Within r2SCAN, the (10-10) Pd<sub>2</sub>Te<sub>3</sub> surface [P-3m1] (3.5 Å thick film) is found to have a surface energy of 0.3 J/m².
The (101) surface of Ni3CuAl2 [P4/mmm] (8.2 Å film) was studied in PET-OMat-S (machine-learned potential), where its surface energy equals 2.2 J/m².
Within HSE06, a (110) thin film of Ir<sub>8</sub>V (parent-cubic {100} orientation, thickness of about 11 Å, with replacement of the outermost iridium by rhodium) is found to have a density of states within about 0.2 eV of the Fermi level of 0.834 states/eV per atom.
A neutral N vacancy in Zn4P6N12Se [I-43m] (46-atom cell) was studied in r2SCAN, where its net spin moment of the cell equals 1 μB and its largest spin moment on one atom equals 0.123 μB.
Neutral interstitial Zr in Ga<sub>3</sub>Cu<sub>2</sub>Zr<sub>2</sub> [P2<sub>1</sub>/m] (relative to the pure elements, supercell of 28 atoms) was studied in HSE06 (remark: doubtful: it includes the strain energy of another functional's geometry), where its formation energy equals 3.3 eV.
Within r2SCAN+SOC, the (110) Zn<sub>5</sub>Cu<sub>4</sub>Ag surface [P4/mmm] (8.1 Å thick film) (remark: doubtful: it includes the strain energy of another functional's geometry) is found to have a surface energy of 1.3 J/m².
Within PBEsol+DMFT, Zr2RuZn [P4/mmm] is found to have a largest lasting moment of a d shell in the paramagnet of 0.084 μB, a largest instantaneous moment of a d shell of 1.483 μB and a mass enhancement of the quasiparticles of 1.057.
Substitutional Fe on the Ta site in MoTaS<sub>4</sub> [R3m] (1 in every 4 substituted) was studied in optB86b-vdW, where its density of states within about 0.4 eV of the Fermi level equals 0.179 states/eV per atom.